Calculated properties

SiO$_2$ on the Si$_3$N$_4$ substrate, Si atom (bonded to 3 O at 1.61 to 1.63 Å and 1 N at 1.71 Å; 2.5 Å into the amorphous SiO2 from the interface) in a stack / HSE06 ΔSCF (remark: atoms' shifts narrowly missed their lab check; one small model of the interface; the frozen core made Si's shifts 12% too large in test molecules; includes this model's interface dipole) / Si 2p core-level shift with respect to the mean binding energy in the a-Si$_3$N$_4$ interior: 1.28 eV
Al(CH3)3 adsorbed on Al-terminated θ-CuAl2(001) precovered with 2.2 hfac per nm², 1.83 nm² cell, hfac: hexafluoroacetylacetonate / RPBE//rev-vdW-DF2 (remark: the same calculation in rev-vdW-DF2 missed its lab check on clean surfaces; the layer rearranges into a lower form than its reference; the search may have missed a lower arrangement of the layer) / E$_{ads}$ (negative if bound): 0.22 eV
gas-phase dissociative ionization e⁻ + SnCpCl3 → SnCl3 + Cp⁺ + 2 e⁻ / ωB97M-V//ωB97X-D3(BJ) (remark: not checked against measurements) / E$_{th}$ (thermochemical, 0 K): 10.51 eV
SrTiO$_3$ perovskite (1 W_Ti + 1 Sr vacancy per 8 f.u.), lowest arrangement found, stress-free, space group R3, pseudocubic axes a ≤ b ≤ c / DFT (LDA) (remark: the same calculation in r2SCAN+rVV10 missed its lab check; the cell is polar, so this may be a frozen ferroelectric's response; omits the quantum motion that keeps real SrTiO3 non-polar) / soft-mode frequency ω$_s$ in the a direction: 132 cm^-1 / soft-mode frequency ω$_s$ in the b direction: 132 cm^-1 / soft-mode frequency (E ∥ c): 132 cm^-1 / soft-mode share of the a-axis lattice permittivity: 0.14 / soft-mode fraction of the ionic dielectric tensor component ε$_{ion}$,bb: 0.14 / soft-mode fraction of the ionic dielectric constant along c: 0.14
a free-standing (10-10) film of 6 cation layers cut from wurtzite (P63mc) ZnO, 2×1 cell, with 1 NH3 taken up on each face per 34 Å² cell / r²SCAN+rVV10 (remark: not checked against measurements; sensitive to the arrangement of H; the k-mesh can miss a band edge) / surface ionization potential on the side where the vacuum level lies higher: 3.94 eV / lower of the two faces' vacuum levels minus the valence band edge energy: 3.91 eV / electron affinity of the surface with the higher vacuum level: 2.63 eV / electron affinity (EA) on the lower-vacuum-level side: 2.60 eV / calculated VBM–CBM gap (counting any surface states): 1.3 eV
AlMe3 adsorbed on α-cristobalite SiO2(101) with 4.9 NH2 per nm², adsorbed without dissociation, 0.61/nm² / ωB97M-V//r²SCAN+rVV10 (remark: not checked against measurements; the surface is metastable, as it has a lower form) / adsorption energy referenced to half a gas-phase Al2Me6 dimer: -1.01 eV
gas-phase reaction Pt(CO)3(SMe2) → Pt(CO)3 + Me2S / ωB97M-V//PBE0-D3(BJ) (remark: not checked against measurements) / bond dissociation enthalpy at 298 K: 36.3 kJ/mol / G(products) − G(reactants) at 298 K and 1 bar: -7 kJ/mol / G(products) − G(reactants) at 500 K and 1 bar: -39 kJ/mol / G(products) − G(reactants) at 700 K and 1 bar: -71 kJ/mol
AlN(0001) with 0.75 ML OH and 0.25 ML H$_2$O on the top-layer Al atoms, band of the O-H stretch of weakly hydrogen-bonded OH bonded to Al (the lower in wavenumber of 2 such; 5 modes per cell), lateral cell size 1.0 nm² / DFT (PBEsol) (remark: the slab has an unscreened polarization field) / intensity-weighted mean harmonic frequency: 3550 cm^-1
the reaction CH3N* → CH3* + N* on Si-terminated hexagonal MoSi2(10-11) / r²SCAN+rVV10//rev-vdW-DF2 (remark: not checked against measurements) / energy change of the surface reaction, each species adsorbed on its own: 0.09 eV
the aqueous equilibrium [Ru(C2O4)(H2O)4]⁺ + C2O4²⁻ ⇌ [Ru(C2O4)2(H2O)2]⁻ + 2 H2O, ligand, in any protonation state: oxalate / ωB97M-V/SMD//B3LYP-D4 with 12 explicit outer waters (remark: this method missed its lab check; the method's mean absolute error on like measurements is 1.8 log units) / common logarithm of the equilibrium binding constant at 25 °C: 6.7 / Δ$_r$G° at 25 °C: -38.5 kJ/mol
an isolated pair of neutral Ne and Ga atoms, lowest electronic state found, relative to the separate atoms / scalar-relativistic LDA (remark: not checked against measurements) / interaction energy at a separation of 2.8 Å: -0.048 eV
substrate-free Hf$_{0.5}$Zr$_{0.5}$O$_2$ film with a thickness of 5 cation layers, cut parallel to the (111) plane of the polar Pca21 crystal, polar axis [001], Hf planes alternating with Zr planes, NH-for-O substitution at a coverage of 4 per 45 Å² on each surface / r²SCAN+rVV10 (remark: not checked against measurements) / energy of the uncleaved crystal above the bulk monoclinic phase (space group P21/c): 38.7 meV per cation